| formula | symmetry | theory | net magnetic moment μ [Bohr magnetons per atom] |
|---|---|---|---|
| trichromium silicide | Pm-3n | optB88-vdW | 0.0 |
| LaIr$_3$ | R-3m | DFT-HSE06 | 0.0 |